Compound; Symmetry; Case; Theory; Remark; Result
Ge₂Si; No. 12; neutral Ge vacancy (site 3 of 4), periodic cell with 36 atoms; PBE; -; calculated E_LUMO − E_HOMO 0.000 eV
NbS₂Cl₂; No. 12; neutral Cl vacancy, periodic cell with 30 atoms; HSE06@PBE; -; "calculated E_LUMO − E_HOMO 1.228 eV; net spin magnetization integrated over the cell 1 Bohr magnetons; maximum site-projected spin moment 0.492 Bohr magnetons"
ordered W₀.₅Mo₀.₅O₃; No. 103; Nb dopant on a Mo site, 1 in every 4 substituted; PBEsol; doubtful: the moment doesn't fit the electron count, so bands are partly filled on this k-mesh; calculated E_LUMO − E_HOMO 0.000 eV
Hf₂Sn₂S₃Se₅; No. 6; neutral S vacancy (site 2 of 3), periodic cell with 24 atoms; r2SCAN+D3(BJ); -; calculated E_LUMO − E_HOMO 0.000 eV